Q: What does DFT-HSE06 give for Zr₂NbVC₂N₂ in Pmm2 (superlattice, 1/1 stacking)?
A: The mean atomic volume is 11.0 A^3/atom.